First-principles data

Experiment gives VOF2 (phase not stated) a density of 3.396 g/cm³ (293 K, pycnometry). According to r2SCAN+U, vanadium oxydifluoride (space group #1) has a modulus of rigidity of 46.2 GPa, an E of 92.1 GPa, a negative ratio of transverse to axial strain of 0.00, a mass density of 3.50 g cm⁻³, a bulk modulus (K) of 24.2 GPa and a universal anisotropy factor AU of 2.5. According to r2SCAN, SnRh2P (space group #59) has an enthalpy of formation of -0.67 eV per atom. According to r2SCAN+rVV10, Ba2RhPdBi4 (space group Amm2) has a plasma frequency of 2.94 eV, a vF,rms of 4.98 ×10⁵ m/s, a ρ·λ of 31.7 ×10⁻¹⁶ Ω m², a smallest principal plasma frequency of 1.93 eV, a max. plasma freq. of 3.92 eV and a product of resistivity and electron mean free path along the most favourable axis of 20.1 ×10⁻¹⁶ Ω m². At the r2SCAN+rVV10 level, GeP (space group R3m) shows a reflectance (λ = 450 nm) of 41 %, a reflectance (λ = 550 nm) of 37 %, a reflectance (λ = 633 nm) of 35 % and a reflectance (λ = 650 nm) of 34 %. According to r2SCAN, Zn5FeZr6 (space group #71) has a Vzz at the Fe nucleus of 0.26 ×10²¹ V/m² and a (Vxx − Vyy)/Vzz at the Fe site of 0.82. At the r2SCAN+U level, URb3I2Cl6 (space group #12) shows a U–Cl nearest-neighbor distance of 2.52 angstrom, a Rb–Cl nearest-neighbor distance of 3.38 angstrom and a Rb–I nearest-neighbor distance of 3.55 angstrom. At the r2SCAN level, Zn2CuY (space group #63) shows a width of the energy range where the principal components of Re ε differ in sign of 0.00 eV and a mean interband ε″ (800–2500 nm) of 37. At the r2SCAN+rVV10 level, K5RbO3 (space group #12) shows a Rb 4p PDOS per atom integrated over occupied states of 6.0, a mean energy of the filled rubidium 4p states measured from the valence band edge of -11.04 eV, a K 3p PDOS per atom integrated over occupied states of 6.0, a mean energy of the filled potassium 3p states measured from the valence band edge of -13.47 eV, an O 2p PDOS per atom integrated over occupied states of 5.4 and a mean energy of the filled oxygen 2p states measured from the valence band edge of -0.41 eV. According to r2SCAN, Mo3Ta5 (space group #12) has a nearest-neighbour Mo–Mo distance of 2.74 angstrom and a Ta–Mo nearest-neighbor distance of 2.75 angstrom. At the r2SCAN level, Al5Y4La (space group #123) shows a mean atomic volume of 24.2 Å3/atom. According to r2SCAN, barium metaniobate (space group #83) has an average Ba Bader charge of 1.65 e, an average Nb Bader charge of 2.91 e and an average O Bader charge of -1.24 e. At the r2SCAN level, RhPtSn2 (space group Pmc21) shows a plasma frequency of 4.08 eV, a vF,rms of 7.19 ×10⁵ m/s, a ρ·λ of 22.5 ×10⁻¹⁶ Ω m², a smallest principal plasma frequency of 3.13 eV, a max. plasma freq. of 5.18 eV and a product of resistivity and electron mean free path along the most favourable axis of 15.0 ×10⁻¹⁶ Ω m². At the r2SCAN level, Ni12Sc2P7 (space group #174) shows a scandium 3d density of states at the Fermi energy per eV per scandium atom of 0.58, a nickel 3d density of states at the Fermi energy per eV per nickel atom of 0.58 and a phosphorus 3p density of states at the Fermi energy per eV per phosphorus atom of 0.31. At the r2SCAN level, AlCuSrSe3 (space group #11) shows a mean atomic volume of 22.3 Å3/atom. At the r2SCAN level, SrCu8As4 (space group I4/m) shows a reflectance (λ = 450 nm) of 44 %, a reflectance (λ = 550 nm) of 46 %, a reflectance (λ = 633 nm) of 42 % and a reflectance (λ = 650 nm) of 42 %. According to r2SCAN, TiSc3Mg2S8 (space group #166) has an opposite-spin valence band edge below the VBM of 1.39 eV and an E_CBM(opposite spin) − E_CBM of 0.31 eV. According to r2SCAN, ordered Ba0.5Sr0.5O2 (space group #12) has an elastic stiffness C11 of 146 GPa, an elastic stiffness C12 of 41.1 GPa, an elastic stiffness C13 of 54.9 GPa, an elastic stiffness C22 of 155 GPa, an elastic stiffness C23 of 46.4 GPa and an elastic stiffness C33 of 48.9 GPa. At the HSE06 level, ZnNa2Br4 (space group #62) shows a computed band-gap energy of 5.13 eV. According to r2SCAN, AlAuNd (space group #62) has a worst-axis ρ0λ of 25.0 ×10⁻¹⁶ Ω m². According to r2SCAN, Mg4ZrTa3N8 (space group R-3m) has a Zr 4d PDOS per atom integrated over occupied states of 2.3, a band center ε_4d − EF of occupied Zr states of -5.14 eV, a Ta 5d PDOS per atom integrated over occupied states of 3.0, a band center ε_5d − EF of occupied Ta states of -5.03 eV, a N 2p PDOS per atom integrated over occupied states of 4.5 and a band center ε_2p − EF of occupied N states of -4.96 eV. According to r2SCAN shifted to the HSE06 gap, LuRbF4 (space group #63) has a static refractive index n(0) of 1.41, an optical permittivity ε_opt of 1.98, a refractive index n (λ = 589 nm) of 1.41, an optical birefringence (λ → ∞) of 0.017, a Δn(589 nm) of 0.018 and a νd of 100. At the r2SCAN+rVV10 level, C20H32O6 (space group #5) shows an average electron effective mass of 6.50 m₀. According to r2SCAN, CuRu4Nb3 (space group #139) has an absolute value of the nuclear quadrupole coupling constant of copper of 3.63 MHz and a frequency of the uppermost Cu NQR line of 1.82 MHz. At the r2SCAN level, In11PdLa3 (space group #123) shows a bare Drude plasma energy of 4.56 eV, a smallest eigenvalue of the unscreened plasma frequency tensor of 3.17 eV, a lowest plasmon frequency of 11.78 eV, a negative of the ratio of the real to the imaginary part of the permittivity at 633 nm of 0.67, a total solar absorptance of an opaque surface of 30 % and a T_lum (film thickness 10 nm) of 21 %. At the r2SCAN+rVV10 level, C20H16Br2CuN8S2 (space group #2) shows an absolute value of the nuclear quadrupole coupling constant of sulfur of 31.6 MHz, a frequency of the uppermost S NQR line of 17.7 MHz, a Vzz at the Br nucleus of 29.4 ×10²¹ V/m², a (Vxx − Vyy)/Vzz at the Br site of 0.43, an absolute value of the nuclear quadrupole coupling constant of bromine of 219 MHz and a frequency of the uppermost Br NQR line of 113 MHz. According to r2SCAN, PdY4PS2 (space group #10) has a mean interband ε″ (800–2500 nm) of 22. According to r2SCAN, Pt3Ni7 (space group #12) has a magnitude of the spin contribution to the nickel magnetic moment in the presence of SOC of 0.90 μ_B, a magnitude of the spin contribution to the platinum magnetic moment in the presence of SOC of 0.36 μ_B and a net spin magnetic moment including spin–orbit interaction of 6.86 μB per formula unit. At the r2SCAN level, CuAg9 (space group P4/mmm) (remark: metallic, and in good metals electrons carry most of the heat) shows a B/G ratio of 3.58, a speed of sound (longitudinal) of 3.78 km/s, a transverse acoustic velocity of 1.71 km/s, a mean acoustic wave velocity of 1.92 km/s, a characteristic Debye temperature Θ of 224 K and a minimum lattice thermal conductivity κ_min of 0.61 W/(m·K). At the r2SCAN level, Zr2NbC3 (space group Pnma) shows an Im ε_inter at ħω = 3 eV of 13 and an Im ε_inter at ħω = 5 eV of 11. At the r2SCAN+rVV10 level, Sn2LiBr6 (space group #58) shows a density of states at the Fermi energy including spin-orbit interaction of 0.32 per eV per atom. According to r2SCAN, Ir3Ni (space group #47) has a bulk modulus B0 of 330 GPa. According to r2SCAN+rVV10, SnLa4As2Te (space group #10) has a Vzz at the Sn nucleus of 8.79 ×10²¹ V/m², a (Vxx − Vyy)/Vzz at the Sn site of 0.42, a Vzz at the Te nucleus of -3.46 ×10²¹ V/m² and a (Vxx − Vyy)/Vzz at the Te site of 0.68.